Calculated properties

We ran HSE06 on r2SCAN geometries on a Zn atom (neighbours O at 1.90, 1.93, 2.02 and 2.09 Å; nearest metal Zn at 2.88 Å; 2.78 Å from the defect) at interstitial H (charge 0; as H on metal; nearest metals Zn at 1.8 Å, Ga at 2.7 Å, Zn at 2.8 Å, Ga at 3.1 Å and Ga at 3.2 Å) in melt-quenched amorphous InGaZnO4 (quench rate 3 K/ps) (remark: a learned potential made the glass; the isotropic part lacks core polarization; this form is never the stable one in HSE06) and found that its isotropic ⁶⁷Zn hyperfine coupling constant is -5.0 MHz, its principal ⁶⁷Zn hyperfine coupling constant of smallest magnitude is -4.3 MHz, its zinc-67 principal hyperfine parameter A of intermediate magnitude is -5.2 MHz and its ⁶⁷Zn hyperfine principal value (largest in magnitude) is -5.5 MHz.

When a Zn atom (neighbours O at 1.90, 2.00 and 2.00 Å; nearest metal Zn at 2.84 Å; 1.88 Å from the defect) at an O vacancy (charge +1; the missing O was bonded to 1 Ga and 3 Zn; nearest metals Zn at 1.7 Å, Zn at 1.9 Å, Zn at 2.2 Å, Zn at 2.9 Å and Ga at 2.9 Å) in amorphous phase of In-Ga-Zn-O with 1:3:6 cation stoichiometry is calculated with DFT-r2SCAN (remark: not checked against measurements; a learned potential made the glass; the isotropic part lacks core polarization; this form is never the stable one in HSE06), the isotropic ⁶⁷Zn hyperfine coupling constant is 104 MHz, the principal ⁶⁷Zn hyperfine coupling constant of smallest magnitude is 97.0 MHz, the zinc-67 principal hyperfine parameter A of intermediate magnitude is 100 MHz and the ⁶⁷Zn hyperfine principal value (largest in magnitude) is 115 MHz.

When a Zn atom (neighbours O at 1.91, 1.94, 2.03 and 2.03 Å; nearest metal Zn at 2.95 Å; 5.06 Å from the defect) at an O vacancy holding one H (charge 0; as H on metal; the missing O was bonded to 1 Ga and 2 Zn; nearest metals Zn at 1.4 Å, Zn at 2.0 Å, Ga at 2.6 Å, Ga at 3.2 Å and Zn at 3.5 Å) in amorphous Ga-Zn oxide (Ga:Zn = 1:2) is calculated with HSE06 on r2SCAN geometries (remark: not checked against measurements; a learned potential made the glass; the isotropic part lacks core polarization; this form is never the stable one in HSE06), the isotropic ⁶⁷Zn hyperfine coupling constant is 10.4 MHz, the principal ⁶⁷Zn hyperfine coupling constant of smallest magnitude is 9.4 MHz, the zinc-67 principal hyperfine parameter A of intermediate magnitude is 9.9 MHz and the ⁶⁷Zn hyperfine principal value (largest in magnitude) is 12.0 MHz.

When a Zn atom (neighbours O at 1.90, 1.93 and 1.99 Å; H at 1.72 Å; nearest metal Zn at 3.17 Å; 1.72 Å from the defect) at interstitial H (charge 0; as H on metal; nearest metals Zn at 1.7 Å, Zn at 1.8 Å, Ga at 2.9 Å, In at 3.0 Å and Zn at 3.1 Å) in amorphous phase of In-Ga-Zn-O with 5:1:6 cation stoichiometry is calculated with LAK on r2SCAN geometries (remark: a learned potential made the glass; the structure isn't a minimum in HSE06; the isotropic part lacks core polarization; this form is never the stable one in HSE06), the isotropic ⁶⁷Zn hyperfine coupling constant is -31.8 MHz, the principal ⁶⁷Zn hyperfine coupling constant of smallest magnitude is -17.6 MHz, the zinc-67 principal hyperfine parameter A of intermediate magnitude is -33.0 MHz and the ⁶⁷Zn hyperfine principal value (largest in magnitude) is -44.8 MHz.

When a Zn atom (neighbours O at 1.89, 1.96, 2.05 and 2.11 Å; H at 1.77 Å; nearest metal In at 3.01 Å; 1.77 Å from the defect) at an O vacancy holding two H (charge +1; as two H on metals; the missing O was bonded to 2 In and 1 Zn; nearest metals Zn at 1.8 Å, In at 2.1 Å, In at 2.2 Å, In at 3.2 Å and In at 3.4 Å) in amorphous indium zinc oxide with an atomic In:Zn ratio of 1:1 is calculated with LAK on r2SCAN geometries (remark: a learned potential made the glass; the structure isn't a minimum in HSE06; the isotropic part lacks core polarization; this form is never the stable one in HSE06), the isotropic ⁶⁷Zn hyperfine coupling constant is -40.0 MHz, the principal ⁶⁷Zn hyperfine coupling constant of smallest magnitude is -20.2 MHz, the zinc-67 principal hyperfine parameter A of intermediate magnitude is -47.1 MHz and the ⁶⁷Zn hyperfine principal value (largest in magnitude) is -52.5 MHz.

When a Zn atom (neighbours O at 1.87, 1.91, 1.98 and 2.01 Å; nearest metal Zn at 2.77 Å; 3.29 Å from the defect) at interstitial H (charge 0; as H on metal; nearest metals Zn at 1.7 Å, Zn at 1.8 Å, Zn at 2.1 Å, Zn at 3.0 Å and Zn at 3.1 Å) in amorphous In-Zn oxide (In:Zn = 1:5) is calculated with HSE06 on r2SCAN geometries (remark: a learned potential made the glass; the structure isn't a minimum in HSE06; the isotropic part lacks core polarization; this form is never the stable one in HSE06), the isotropic ⁶⁷Zn hyperfine coupling constant is -6.8 MHz, the principal ⁶⁷Zn hyperfine coupling constant of smallest magnitude is -5.5 MHz, the zinc-67 principal hyperfine parameter A of intermediate magnitude is -6.8 MHz and the ⁶⁷Zn hyperfine principal value (largest in magnitude) is -7.9 MHz.

When a Zn atom (neighbours O at 1.93, 2.05 and 2.08 Å; nearest metal Zn at 2.82 Å; 2.65 Å from the defect) with the most spin in its sphere at an O vacancy holding one H (charge 0; as H on metal; the missing O was bonded to 2 Ga and 1 Zn; nearest metals Ga at 1.8 Å, Ga at 1.9 Å, Zn at 2.6 Å, Ga at 3.5 Å and Zn at 3.6 Å) in amorphous In-Ga-Zn oxide (In:Ga:Zn = 1:3:2) is calculated with HSE06 on r2SCAN geometries (remark: not checked against measurements; a learned potential made the glass; the isotropic part lacks core polarization; this form is never the stable one in HSE06), the isotropic ⁶⁷Zn hyperfine coupling constant is 425 MHz, the principal ⁶⁷Zn hyperfine coupling constant of smallest magnitude is 415 MHz, the zinc-67 principal hyperfine parameter A of intermediate magnitude is 416 MHz and the ⁶⁷Zn hyperfine principal value (largest in magnitude) is 446 MHz.

When a Zn atom (neighbours O at 1.95, 1.96, 1.98 and 2.04 Å; nearest metal Zn at 2.74 Å; 3.92 Å from the defect) at an O vacancy holding one H (charge 0; as H on metal; the missing O was bonded to 4 Zn; nearest metals Zn at 1.7 Å, Zn at 1.8 Å, Zn at 2.3 Å, Zn at 3.2 Å and Zn at 3.4 Å) in amorphous indium zinc oxide with an atomic In:Zn ratio of 1:2 is calculated with LAK on r2SCAN geometries (remark: not checked against measurements; a learned potential made the glass; the isotropic part lacks core polarization; this form is never the stable one in HSE06), the isotropic ⁶⁷Zn hyperfine coupling constant is -9.7 MHz, the principal ⁶⁷Zn hyperfine coupling constant of smallest magnitude is -5.3 MHz, the zinc-67 principal hyperfine parameter A of intermediate magnitude is -11.6 MHz and the ⁶⁷Zn hyperfine principal value (largest in magnitude) is -12.2 MHz.

We ran HSE06 on r2SCAN geometries on a Zn atom (neighbours O at 1.86, 1.91, 2.05 and 2.06 Å; nearest metal Zn at 2.71 Å; 4.7 Å from the defect) at an O vacancy (charge +1; the missing O was bonded to 4 Zn; nearest metals Zn at 1.7 Å, Zn at 2.0 Å, Zn at 2.4 Å, Zn at 2.5 Å and Zn at 3.4 Å) in amorphous In-Zn oxide (In:Zn = 1:3) (remark: not checked against measurements; a learned potential made the glass; the isotropic part lacks core polarization; this form is never the stable one in HSE06) and found that its isotropic ⁶⁷Zn hyperfine coupling constant is 17.8 MHz, its principal ⁶⁷Zn hyperfine coupling constant of smallest magnitude is 16.9 MHz, its zinc-67 principal hyperfine parameter A of intermediate magnitude is 17.1 MHz and its ⁶⁷Zn hyperfine principal value (largest in magnitude) is 19.5 MHz.

When a Zn atom (neighbours O at 1.89, 1.95 and 2.01 Å; nearest metal Ga at 2.62 Å; 2.51 Å from the defect) at an O vacancy holding one H (charge 0; as H on metal; the missing O was bonded to 2 Ga and 1 Zn; nearest metals Ga at 1.6 Å, Ga at 1.9 Å, Zn at 2.5 Å, Zn at 3.0 Å and Zn at 3.3 Å) in amorphous Ga-Zn oxide (Ga:Zn = 1:1) is calculated with HSE06 on r2SCAN geometries (remark: not checked against measurements; a learned potential made the glass; the isotropic part lacks core polarization; this form is never the stable one in HSE06), the isotropic ⁶⁷Zn hyperfine coupling constant is 117 MHz, the principal ⁶⁷Zn hyperfine coupling constant of smallest magnitude is 105 MHz, the zinc-67 principal hyperfine parameter A of intermediate magnitude is 107 MHz and the ⁶⁷Zn hyperfine principal value (largest in magnitude) is 140 MHz.

We ran HSE06 on r2SCAN geometries on a Zn atom (neighbours O at 2.01, 2.04, 2.05, 2.06 and 2.12 Å; nearest metal Ga at 2.93 Å; 5.01 Å from the defect) at an O vacancy (charge +1; the missing O was bonded to 2 Ga and 1 Zn; nearest metals Ga at 1.8 Å, Zn at 2.0 Å, Ga at 2.7 Å, Ga at 3.2 Å and Ga at 3.7 Å) in amorphous gallium zinc oxide with an atomic Ga:Zn ratio of 5:1 (remark: not checked against measurements; a learned potential made the glass; the isotropic part lacks core polarization; this form is never the stable one in HSE06) and found that its isotropic ⁶⁷Zn hyperfine coupling constant is 10.1 MHz, its principal ⁶⁷Zn hyperfine coupling constant of smallest magnitude is 9.6 MHz, its zinc-67 principal hyperfine parameter A of intermediate magnitude is 9.7 MHz and its ⁶⁷Zn hyperfine principal value (largest in magnitude) is 10.9 MHz.

We ran HSE06 on r2SCAN geometries on a Zn atom (neighbours O at 1.97, 2.00, 2.04 and 2.05 Å; H at 2.11 Å; nearest metal Zn at 2.85 Å; 2.11 Å from the defect) at interstitial H (charge 0; as H on metal; nearest metals Zn at 1.6 Å, Zn at 2.1 Å, Zn at 2.8 Å, Zn at 3.2 Å and In at 3.3 Å) in amorphous phase of In-Ga-Zn-O with 1:1:2 cation stoichiometry (remark: a learned potential made the glass; the structure isn't a minimum in HSE06; the isotropic part lacks core polarization; this form is never the stable one in HSE06) and found that its isotropic ⁶⁷Zn hyperfine coupling constant is -27.1 MHz, its principal ⁶⁷Zn hyperfine coupling constant of smallest magnitude is -24.4 MHz, its zinc-67 principal hyperfine parameter A of intermediate magnitude is -25.9 MHz and its ⁶⁷Zn hyperfine principal value (largest in magnitude) is -30.9 MHz.

When a Zn atom (neighbours O at 1.88, 1.88 and 1.99 Å; nearest metal Zn at 2.76 Å; 2.18 Å from the defect) at an O vacancy (charge +1; the missing O was bonded to 1 Ga and 3 Zn; nearest metals Ga at 1.7 Å, Zn at 1.9 Å, Zn at 2.2 Å, Zn at 2.7 Å and Zn at 3.3 Å) in amorphous gallium zinc oxide with an atomic Ga:Zn ratio of 1:5 is calculated with LAK on r2SCAN geometries (remark: not checked against measurements; a learned potential made the glass; the structure isn't a minimum in HSE06; the isotropic part lacks core polarization; this form is never the stable one in HSE06), the isotropic ⁶⁷Zn hyperfine coupling constant is 2.4 MHz, the principal ⁶⁷Zn hyperfine coupling constant of smallest magnitude is 1.9 MHz, the zinc-67 principal hyperfine parameter A of intermediate magnitude is -2.0 MHz and the ⁶⁷Zn hyperfine principal value (largest in magnitude) is 7.4 MHz.

We ran HSE06 on r2SCAN geometries on a Zn atom (neighbours O at 1.96, 1.97, 1.97 and 1.98 Å; H at 2.09 Å; nearest metal Zn at 2.96 Å; 2.09 Å from the defect) at interstitial H (charge 0; as H on metal; nearest metals Zn at 1.8 Å, Zn at 2.1 Å, Ga at 2.4 Å, Zn at 2.4 Å and Zn at 2.9 Å) in amorphous In-Ga-Zn oxide (In:Ga:Zn = 1:1:4) (remark: a learned potential made the glass; the isotropic part lacks core polarization; this form is never the stable one in HSE06) and found that its isotropic ⁶⁷Zn hyperfine coupling constant is -18.4 MHz, its principal ⁶⁷Zn hyperfine coupling constant of smallest magnitude is -14.0 MHz, its zinc-67 principal hyperfine parameter A of intermediate magnitude is -20.4 MHz and its ⁶⁷Zn hyperfine principal value (largest in magnitude) is -20.7 MHz.